compound  case  method  remark  result
a parallel bilayer of GaSe-type AlSe on GaSe midway between AbbA BccB and AbbA CaaC stacking  sites lettered from the bottom, anions in capitals, strained to a common lattice  DFT-LDA  not checked against measurements  total energy minus that of the AbbA BccB stacking sequence 12.81 meV per unit cell; vertical distance between the nearest atomic planes of adjacent layers 3.270 Å; change in electrostatic potential from the bottom vacuum to the top vacuum 39.0 mV
a bilayer of GaSe-type GaInS2 (S-Ga-In-S from the bottom) on GaSe-type GaInS2 (S-In-Ga-S from the bottom) in AbbA AbbA stacking  sites lettered from the bottom, anions in capitals  rev-vdW-DF2  not checked against measurements  total energy minus that of the AbbA BccB stacking sequence 75.91 meV per unit cell; vertical distance between the nearest atomic planes of adjacent layers 3.744 Å
a parallel bilayer of GaSe in AbbA AbbA stacking  at +2% biaxial strain, sites lettered from the bottom, anions in capitals  rev-vdW-DF2  not checked against measurements; sensitive to the choice of valence shells  total energy minus that of the AbbA BccB stacking sequence 74.67 meV per unit cell; vertical distance between the nearest atomic planes of adjacent layers 3.865 Å
parallel bilayer of GaSe-type InS midway between AbbA BccB and AbbA CaaC stacking  site order: bottom to top, uppercase = anion  HSE06-D3(BJ) on r²SCAN+rVV10 geometries  not checked against measurements; sensitive to the layer spacing, which this method didn't relax  total energy minus that of the AbbA BccB stacking sequence 28.29 meV per unit cell